Computed values

With r2SCAN+U+rVV10 shifted to the HSE06 gap, we obtain for Tl2MnBr2Cl2 in C2/m a n (λ = 589 nm, E at 21° to c) of 2.08, an index of refraction for b-polarized light (589 nm) of 2.14 and a n (λ = 589 nm, E at 48° to a) of 2.15.

With r2SCAN shifted to the HSE06 gap, we obtain for K2SiTe3O12 in R-3m a refractive index at 589 nm (E ⊥ c) of 1.82 and a refractive index at 589 nm for light polarized along c of 1.90.

Calculations on CdSr2Br6 in P-3 with r2SCAN+rVV10 shifted to the HSE06 gap yield a refractive index at 589 nm (E ⊥ c) of 2.05 and a refractive index at 589 nm for light polarized along c of 1.98.

Calculations on TiK2Si3O9 in P63/m with r2SCAN shifted to the HSE06 gap yield a refractive index at 589 nm (E ⊥ c) of 1.70 and a refractive index at 589 nm for light polarized along c of 1.75.

With r2SCAN+rVV10 shifted to the HSE06 gap, we obtain for RbCsH2Cl4 in I422 a refractive index at 589 nm (E ⊥ c) of 1.66 and a refractive index at 589 nm for light polarized along c of 1.57.

With r2SCAN+rVV10 shifted to the HSE06 gap, we obtain for AlBaBrCl4 in C2/m an index of refraction for b-polarized light (589 nm) of 1.62, a n (λ = 589 nm, E at 8° to c) of 1.67 and a n(589 nm) nearly ⊥ bc of 1.69.

Calculations on Ce2Br5 in P21/m with r2SCAN+U shifted to the HSE06 gap yield an index of refraction for b-polarized light (589 nm) of 1.97, a n (λ = 589 nm, E at 22° to c) of 2.01 and a n (λ = 589 nm, E at 21° to a) of 2.34.

With r2SCAN+rVV10 shifted to the HSE06 gap, we obtain for Pu3PaCs3Se8 in R-3m a refractive index at 589 nm (E ⊥ c) of 2.30 and a refractive index at 589 nm for light polarized along c of 2.18.

With r2SCAN shifted to the HSE06 gap, we obtain for BaIn2F8 in C2/m a n (λ = 589 nm, E at 34° to c) of 1.58, a n (λ = 589 nm, E at 25° to a) of 1.59 and an index of refraction for b-polarized light (589 nm) of 1.60.

Calculations on C16H30Si2 in P-1 with r2SCAN+rVV10 shifted to the HSE06 gap yield a n (λ = 589 nm, E at 36° to c) of 1.58, an index of refraction at 589 nm along a principal axis tilted 28° from b of 1.60 and a n (λ = 589 nm, E at 55° to a) of 1.92.

Calculations on manganese(II) fluorosulfate in P-3 with r2SCAN+U+rVV10 shifted to the HSE06 gap yield a refractive index at 589 nm (E ⊥ c) of 1.57 and a refractive index at 589 nm for light polarized along c of 1.51.

Calculations on MnSn(PO4)2 in P21/m with r2SCAN+U shifted to the HSE06 gap yield a n (λ = 589 nm, E at 31° to a) of 1.72, an index of refraction at 589 nm along a principal axis tilted 5° from b of 1.72 and a n (λ = 589 nm, E at 30° to c) of 1.73.